Simulation summary

Hf2RhZn, (110)-oriented film, ≈9 Å thick, Rh → Cu substitution at the outermost Rh sites; r²SCAN; calculated band gap: 0.0 eV
ordered MoTe0.25Se0.5S1.25, nanosheet; HSE; calculated band gap: 2.1 eV